monoclinic HfO2, Ba_Hf–V_O center, charge -3, spin 1/2, on the O site with 3 Hf at a mean 2.08 Å, about C1 symmetry
functional: PBEsol on HSE06 geometries
integrated spin density summed over all Ba sites: 0.03 electrons
integrated spin density summed over all Hf sites: 0.64 electrons
integrated spin density summed over all O sites: 0.33 electrons